Computed values

[MS0] ordered Sn0.5Ge0.5P (space group I-42d): cell volume per atom = 22.7 A^3/atom
[HSEsol] Pd3Se2 (space group R32), under an applied pressure of 10 GPa: cell volume per atom = 16.8 A^3/atom
[WC] KC2N2Br (space group C2/m): cell volume per atom = 25.4 A^3/atom
[r2SCAN+SOC] In3Na2Br2Cl3 (space group Cm): cell volume per atom = 29.7 A^3/atom
[PET-MAD-S 1.6 (machine-learned potential)] Ti3Ge (space group Pm-3m): cell volume per atom = 16.0 A^3/atom
[SevenNet-0+D3(BJ) (machine-learned potential)] Ti2ScLuO7 (space group C2): cell volume per atom = 13.6 A^3/atom
[HISS] ordered Al1.5Ga0.5CO (space group Fmm2): cell volume per atom = 11.2 A^3/atom
[HSE06] TlPSSe2 (space group Immm): cell volume per atom = 29.3 A^3/atom
[r2SCAN+D3(BJ)] ordered Cs0.5K0.5Na0.5Li0.5Te (space group Pmm2): cell volume per atom = 35.0 A^3/atom
[PBEsol] MgZnO2 (space group P-4m2), at 1.5 GPa: cell volume per atom = 11.7 A^3/atom
[BLYP] Ti2PtNiGe2 (space group P-4m2): cell volume per atom = 17.3 A^3/atom
[HISS] B3P2Sb (space group P3m1): cell volume per atom = 13.5 A^3/atom